First-principles data

ZnAlBiTe [R3m, No. 160], constrained to the ZnAlSbTe lattice; r2SCAN; average distance from each atom to its closest neighbor 2.649 Å; ⟨d⟩ from the Bi site to its 4 NNs 2.670 Å
Cu3In [Pm-3m, No. 221], constrained to the Ag3In lattice; r2SCAN; average distance from each atom to its closest neighbor 2.962 Å; ⟨d⟩ from the Cu site to its 12 NNs 2.962 Å
Hf4CuGa [I422, No. 97], constrained to the Ta4CuGa lattice; r2SCAN; average distance from each atom to its closest neighbor 2.620 Å; ⟨d⟩ from the Hf site to its 15 NNs 3.036 Å
InSn [P4/mmm, No. 123], +2% strain along [100], no Poisson relaxation; r2SCAN; average distance from each atom to its closest neighbor 3.200 Å; shortest Sn–X distance (X in the first shell) 3.200 Å; d_max from Sn to its first coordination shell 3.483 Å
Cu2Al2SeS3 [C2, No. 5], +2% strain along [010], no Poisson relaxation; HSE06; average distance from each atom to its closest neighbor 2.309 Å; shortest Se–X distance (X in the first shell) 2.390 Å; d_max from Se to its first coordination shell 2.475 Å
CdSnSiO5 [C2/c, No. 15], -2.4% strain along [001], no Poisson relaxation; r2SCAN; average distance from each atom to its closest neighbor 1.776 Å; shortest Cd–X distance (X in the first shell) 2.130 Å; d_max from Cd to its first coordination shell 2.452 Å
NbNiGe [F-43m, No. 216], constrained to the NbNiSn lattice; r2SCAN; average distance from each atom to its closest neighbor 2.587 Å; ⟨d⟩ from the Ge site to its 4 NNs 2.587 Å
SrCaPt2Ga [Imm2, No. 44], (010) in-plane biaxial strain of -1.5%, no out-of-plane cell relaxation; r2SCAN; average distance from each atom to its closest neighbor 2.759 Å; shortest Ca–X distance (X in the first shell) 3.070 Å; d_max from Ca to its first coordination shell 3.675 Å